Computed values

With PBEsol on HSE06 geometries, we obtain for the N_O–Ti_Hf pair in baddeleyite-type HfO2 (charge 0, spin 1/2, on the O site with 3 Hf at a mean 2.08 Å, about C1 symmetry, nucleus: O with 3 Hf at 2.02 to 2.16 Å, 2.81 Å from the atom with the most spin) (remark: this charge is never the stable one) an isotropic ¹⁷O hyperfine coupling a of -7.84 MHz, an axial ¹⁷O hyperfine coupling b (A∥ = a + 2b) of -6.20 MHz, a quadrupole coupling eQVzz/h of ¹⁷O of 0.79 MHz and a net spin on the atom (in its Voronoi cell) of 0.039 electrons.